| Compound | Symmetry | Case | observed | Functional | Result |
|---|---|---|---|---|---|
| CrTcO$_{4}$ | I4$_{1}$md | - | - | r²SCAN+U | mass per unit volume 5.71 g cm⁻³; formation energy ΔE$_{cp}$ relative to the most competing phases -29 meV per atom; DOS at E$_{F}$ 0.15 per eV per atom |
| Rb2CuBr6 | C2/c | - | - | r²SCAN+rVV10 | volume per atom 35.4 Å^3/atom |
| Sr2AlSbO6 | Fm-3m | - | - | PBE | shear modulus 102 GPa; Young's modulus 251 GPa |
| NaH$_{2}$F$_{3}$ | Cmcm | - | NaH2F3 (phase not stated): formation enthalpy = -295.2 kcal/mol (single crystal, 298 K) | PBE | ΔH$_{f}$ -2.02 eV atom⁻¹ |
| NaV$_{3}$O$_{6}$(SO$_{4}$)$_{2}$ | R32 | - | - | r2SCAN | ΔH$_{f}$ -2.00 eV atom⁻¹ |
| wolframite-type InTaO$_{4}$ | - | - | - | PBE | calculated minimum direct band gap 3.73 eV |
| GdAuGe | P6$_{3}$mc | - | - | r2SCAN | ΔH$_{f}$ -0.88 eV atom⁻¹ |
| YAc$_{3}$Te$_{6}$ | R$\bar{3}$c | compare: mixture | - | LDA | DFT-LDA atomic volume 33.57 Å^3/atom; LDA formation energy -1.539 eV atom⁻¹ |
| HfCoGe | Pnma | - | - | r2SCAN | calculated band-gap energy 0.00 eV |
| BaNb$_{2}$O$_{6}$ | P6$_{3}$/mcm | - | BaNb2O6 (phase not stated): density = 5.44 g/cm³ | r2SCAN | mass per unit volume 4.96 g cm⁻³; formation energy ΔE$_{cp}$ relative to the most competing phases 13 meV per atom; cohesive energy 6.64 eV atom⁻¹ |
| Ac$_{2}$SnI$_{2}$ | R$\bar{3}$m | - | - | rev-vdW-DF2 | magnetic moment per atom 0.00 Bohr magnetons per atom |
| Ba$_{3}$Co$_{3}$O$_{8}$ | P$\bar{3}$m1 | - | - | r²SCAN+U | volume per atom 14.9 Å^3/atom |
| BaNiS2 | P4/nmm | - | - | HSE06 | calculated band-gap energy 0.71 eV |
| CsRbO | C2/m | gap: HSE06, wavelength: 589, thickness: 500 | - | HSE06 (with r²SCAN's spin-orbit coupling added) | calculated electronic band gap E$_{g}$ with SOC included 2.09 eV; calculated difference between the minimum direct and fundamental band gaps including spin–orbit coupling 0.02 eV |
| Cs$_{2}$Hg$_{3}$In$_{3}$ | P$\bar{6}$m2 | - | - | r2SCAN | mass per unit volume 6.33 g cm⁻³; formation energy ΔE$_{cp}$ relative to the most competing phases 79 meV per atom; cohesive energy 1.44 eV atom⁻¹; DOS at E$_{F}$ 0.30 per eV per atom |
| orthorhombic ReO$_{2}$ | - | no spin | ReO2 (orthorhombic, Pbcn): density = 11.4 g/cm³ | r2SCAN | mass per unit volume 11.66 g cm⁻³; cohesive energy 6.04 eV atom⁻¹; DOS at E$_{F}$ 0.286 per eV per atom |
| V$_{2}$CoB$_{6}$ | R$\bar{3}$m | - | - | PBE | ΔH$_{f}$ -0.45 eV atom⁻¹ |
| Ti$_{3}$Co$_{5}$Al$_{3}$ | Imm2 | - | - | PBE | volume per atom 13.1 Å^3/atom |
| FeNiP$_{4}$ | P2$_{1}$ | - | - | r2SCAN | bulk modulus B 166 GPa |
| LiZr$_{2}$Tc | Fm$\bar{3}$m | - | - | anisotropic Eliashberg theory in PBEsol | anisotropic Eliashberg T$_{c}$ 2.9 K |
| EuIF | R-3m | - | - | r²SCAN+rVV10 | ΔH$_{f}$ -2.93 eV atom⁻¹ |
| spinel Lu$_{2}$FeS$_{4}$ | - | - | - | r2SCAN | ΔH$_{f}$ -1.77 eV atom⁻¹ |
| Cs$_{2}$Te | Pnma | - | density = 4.3 g/cm³ (pycnometric) | PBE | mass per unit volume 3.98 g cm⁻³; formation energy ΔE$_{cp}$ relative to the most competing phases 17 meV per atom; cohesive energy 2.31 eV atom⁻¹ |
| Fr$_{2}$CdNiF$_{6}$ | P6$_{3}$/mmc | - | - | r²SCAN+U | shear modulus 28 GPa; Young's modulus 73 GPa |
| YPtBr | P4/nmm | - | - | r²SCAN+rVV10 | ΔH$_{f}$ -1.49 eV atom⁻¹ |
| ScIn$_{3}$ | I4/mmm | - | - | r2SCAN | ΔH$_{f}$ -0.38 eV atom⁻¹ |
| Cs$_{2}$PtTe$_{3}$ | C2/m | - | - | optB86b-vdW | magnetic moment per atom 0.00 Bohr magnetons per atom |
| Ra$_{2}$Fe$_{2}$O$_{5}$ | I4/mmm | - | - | r²SCAN+U | maximum local magnetic moment 3.70 μ_B; saturation magnetic polarisation J$_{s}$ 0.00 T; energy advantage of parallel spin alignment over the best alternative arrangement -276 meV per magnetic atom |
| tetragonal double perovskite Sr$_{2}$ZnWO$_{6}$ | - | - | - | r²SCANh | magnetic moment per atom 0.00 Bohr magnetons per atom |
| Lu2SnTe4 | P2/c | - | - | r²SCAN+rVV10 | ΔH$_{f}$ -1.13 eV atom⁻¹ |
| beta-Mg$_{2}$Si | - | - | smallest direct gap = 2.27 eV (antifluorite, E0 transition at k = 0, tentative assignment, electroreflectance) | HSE06 | calculated minimum direct band gap 2.57 eV |
| Sr2VN3 | C2/c | - | - | DD-r²SCANH with spin-orbit coupling | calculated band-gap energy 2.89 eV |